Calculations on MgNb4Ru5 (space group P4/mmm) with r2SCAN meta-GGA yield a Nb-4d N(EF) per eV per Nb atom of 0.97 and a Ru-4d N(EF) per eV per Ru atom of 0.64.
Calculations on RhV2Nb (space group Ama2) with r2SCAN meta-GGA yield a Nb-4d N(EF) per eV per Nb atom of 0.39, a V-3d N(EF) per eV per V atom of 0.69 and a Rh-4d N(EF) per eV per Rh atom of 0.30.
With r2SCAN meta-GGA, we obtain for Ga9Rh2Sc3 (space group Immm) a Sc-3d N(EF) per eV per Sc atom of 0.54, a Rh-4d N(EF) per eV per Rh atom of 0.51, a Ga-4s N(EF) per eV per Ga atom of 0.019 and a Ga-4p N(EF) per eV per Ga atom of 0.16.
Calculations on GaPtTh (space group P-62m) with r2SCAN meta-GGA yield a Th-6d N(EF) per eV per Th atom of 0.48, a Th-5f N(EF) per eV per Th atom of 0.14, a Pt-5d N(EF) per eV per Pt atom of 0.084, a Ga-4s N(EF) per eV per Ga atom of 0.015 and a Ga-4p N(EF) per eV per Ga atom of 0.20.
With r2SCAN meta-GGA, we obtain for Pt4Sr2Si3Sb (space group P-4m2) a Sr-4d N(EF) per eV per Sr atom of 0.35, a Pt-5d N(EF) per eV per Pt atom of 0.28, a Si-3p N(EF) per eV per Si atom of 0.42, a Sb-5s N(EF) per eV per Sb atom of 0.065 and a Sb-5p N(EF) per eV per Sb atom of 0.26.
With r²SCAN+rVV10, we obtain for BiYS (space group P4/nmm) an Y-4d N(EF) per eV per Y atom of 0.14, a Bi-6s N(EF) per eV per Bi atom of 0.046, a Bi-6p N(EF) per eV per Bi atom of 0.64 and a S-3p N(EF) per eV per S atom of 0.035.
With r²SCAN+rVV10, we obtain for GeS (space group Pmma) a Ge-4s N(EF) per eV per Ge atom of 0.004, a Ge-4p N(EF) per eV per Ge atom of 0.004 and a S-3p N(EF) per eV per S atom of 0.007.
Calculations on Rh2Y6N (space group P21/c) with r2SCAN meta-GGA yield an Y-4d N(EF) per eV per Y atom of 0.87, a Rh-4d N(EF) per eV per Rh atom of 0.31 and a N-2p N(EF) per eV per N atom of 0.069.
Calculations on NiMo2P3 (space group C2/m) with r2SCAN meta-GGA yield a Mo-4d N(EF) per eV per Mo atom of 0.74, a Ni-3d N(EF) per eV per Ni atom of 0.49 and a P-3p N(EF) per eV per P atom of 0.19.
With r²SCAN+U, we obtain for Pu2Br2Cl3 (space group C2/m) a Pu-6d N(EF) per eV per Pu atom of 0.038, a Pu-5f N(EF) per eV per Pu atom of 2.95, a Br-4p N(EF) per eV per Br atom of 0.029 and a Cl-3p N(EF) per eV per Cl atom of 0.031.
Calculations on Pd2AuTe3 (space group P-3m1) with r2SCAN meta-GGA yield a Pd-4d N(EF) per eV per Pd atom of 0.16, an Au-5d N(EF) per eV per Au atom of 0.18, a Te-5s N(EF) per eV per Te atom of 0.017 and a Te-5p N(EF) per eV per Te atom of 0.47.
With r2SCAN meta-GGA, we obtain for InAuAg2Ba (space group Imm2) a Ba-5d N(EF) per eV per Ba atom of 0.41, an Ag-4d N(EF) per eV per Ag atom of 0.040, an Au-5d N(EF) per eV per Au atom of 0.066, an In-5s N(EF) per eV per In atom of 0.076 and an In-5p N(EF) per eV per In atom of 0.71.